{"formula": "K2CdSnS4(001) surface", "sg": "I-42m, #121", "case": "6.7 Å thick film", "xc": "r2SCAN+D3(BJ)", "surface energy [J/m2]": 0.91}
{"formula": "NbW2Mo4(100) surface", "sg": "Fmmm, #69", "case": "6.3 Å thick film", "xc": "DFT (PBEsol)", "surface energy [J/m2]": 3.74}
{"formula": "SrPtH4", "sg": "Immm", "case": "(001) surface, 10.5 Å film", "xc": "PET-OMat-S+D3(BJ) (machine-learned potential)", "surface energy [J/m2]": 0.45}
{"formula": "Ni8InSn2(001) surface", "sg": "Immm, #71", "case": "10.9 Å thick film", "xc": "HISS", "remark": "doubtful: it includes the strain energy of another functional's geometry", "surface energy [J/m2]": 1.94}
{"formula": "bismuth selenide (Bi2Se3)", "sg": "R-3c, #167", "case": "(0001) facet, 9.7 Å thick film", "xc": "PET-MAD-S 1.6 (machine-learned potential)", "surface energy [J/m2]": 0.33}
{"formula": "Sr2BiF2", "sg": "I4/mmm", "case": "(101) surface, 15.5 Å film", "xc": "HSE06 hybrid DFT", "remark": "doubtful: it includes the strain energy of another functional's geometry", "surface energy [J/m2]": 0.57}
{"formula": "VWTaC3(11-20) surface", "sg": "P3m1, #156", "case": "9.2 Å thick film", "xc": "HISS+SOC", "remark": "doubtful: it includes the strain energy of another functional's geometry", "surface energy [J/m2]": 2.78}
{"formula": "HfAuN", "sg": "R-3m", "case": "(10-11) surface, 12.1 Å film", "xc": "vdW-DF-C09", "remark": "doubtful: it includes the strain energy of another functional's geometry", "surface energy [J/m2]": 1.72}